## amorphous form of InGaZnO₄, O atom (neighbours Ga at 1.83 Å (which has 4 O), Zn at 2.01 Å (4 O), In at 2.11 Å (4 O); 2.61 Å from the defect) at an O vacancy holding one H (charge -1; as H on metal; the missing O was bonded to 1 In, 1 Ga and 1 Zn; nearest metals Ga at 1.7 Å, Zn at 1.7 Å, In at 2.4 Å, Ga at 2.6 Å and In at 2.9 Å)
r²SCAN results
remark: not checked against measurements; a learned potential made the glass; it may ionize in a larger cell; metals trap two of the electrons, and in HSE06 such forms are almost never as stable as charge +1; without the cell's charged background, about 0.2 eV higher per unit of positive charge; with the core hole its sign may differ
O 1s binding energy shift in the initial-state approximation, relative to the O mean in the pristine film: 0.20 eV
defect-induced initial-state shift in the O 1s binding energy of the same atom: -0.55 eV

## antiparallel CaCl₂ bilayer built from CdI₂-type layers, AbC AcB stacked, sites labeled bottom to top, uppercase for anions and lowercase for cations
rev-vdW-DF2 with spin-orbit coupling results
remark: not checked against measurements
vacuum-aligned VBM (upper-side vacuum as zero, at 0.19 of the Γ-to-K path): -8.190 eV
share of the VBM partial charge density in layer 1 from the bottom: 42 %
share of the VBM partial charge density in layer 2 from the bottom: 58 %
CBM energy at the M point referenced to the top-surface vacuum level: -2.753 eV
CBM weight on layer 1 from the bottom: 76 %
CBM weight on layer 2 from the bottom: 24 %

## rutile germanium(IV) oxide (space group P4₂/mnm), point defect Y_Ge, charge +1, spin 1, about C2v symmetry, nucleus: Ge with 6 O at 1.88 to 1.92 Å, 4.3 Å from the atom with the most spin, mean of 4 alike
HSE06 results
⁷³Ge quadrupolar coupling constant: 16.6 MHz
quadrupole asymmetry parameter: 0.61
N↑ − N↓ in the atom's Voronoi cell: 0.000 electrons
atomic d spin population ρ_d (PAW sphere): 0.001 electrons

## SiH₄* + Br* → SiH₃* + HBr* on Si-terminated NbSi₂(10-12) with a Br precoverage of 6.5 per nm², A = 1.53 nm²
rev-vdW-DF2 results
remark: this method missed its lab check on clean surfaces' barriers; the barrier may be too high, as the path starts above the reactants' lowest state; the surface itself rearranges; the layer rearranges into a higher form than its reference, and a lower one may exist; it binds differently on the clean surface; the clean surface's value is doubtful
transition-state destabilization relative to the clean surface, both energies referenced to the gas (positive = less stable): 1.73 eV

## ZnTe (space group F-43m) doped with 5.6×10²⁰ cm⁻³ Li occupying 3.12% of the Zn sublattice, non-SOC calculation, ordered array of charge-neutral dopants, undoped r2SCAN+rVV10 cell parameters
r²SCAN results
remark: not checked against measurements
hole Fermi energy measured down from the top of the valence band: 0.154 eV
height of the conduction-band minimum (CBM) above the Fermi energy: 2.042 eV

## monoclinic hafnium(IV) oxide, Y_Hf–F_O, charge +1, spin 1/2, on the O site with 3 Hf at a mean 2.08 Å, about C1 symmetry, nucleus: Y with 6 O at 2.15 to 2.40 Å and 1 F at 2.23 Å, part of the defect, 2.4 Å from the atom with the most spin
r2SCAN on HSE06 geometries results
N↑ − N↓ in the atom's Voronoi cell: 0.000 electrons

## a shorted capacitor of polar (Pca21) Hf0.5Zr0.5O2 (001) between TaC(110) electrodes, 8 cation planes thick, ordered alloy, rock-salt TaC strained to fit the film, abrupt single-domain model, polarization counted from cubic fluorite, at the interface that the polarization points away from
r2SCAN+rVV10 results
remark: not checked against measurements; the film reconstructed here
interfacial O–Ta contact density (O in the film, Ta in the electrode): 15.1 per nm²
length of the shortest contact between oxygen in the film and tantalum in the electrode: 2.09 angstrom
average O–Ta contact length (O in the film, Ta in the electrode): 2.15 angstrom
interfacial Zr–C contact density (Zr in the film, C in the electrode): 3.8 per nm²
length of the shortest contact between zirconium in the film and carbon in the electrode: 2.32 angstrom
average Zr–C contact length (Zr in the film, C in the electrode): 2.48 angstrom

## shorted metal-ferroelectric-metal structure of Pca2_1 Hf₀.₅Zr₀.₅O₂(001) with Mo(110) as top and bottom electrodes, single-domain ordered alloy film of 8 cation planes at a biaxial strain of +2%, atomically sharp contacts to bcc molybdenum strained to match it, polarization with respect to the cubic fluorite phase
r2SCAN+rVV10 results
remark: this method missed its lab check; includes any change in the interface's bonding
change in the interfacial barrier E_C − E_F on ferroelectric switching (P away from minus toward the electrode): -0.14 eV
effective screening length of the metal–ferroelectric interface: -0.012 angstrom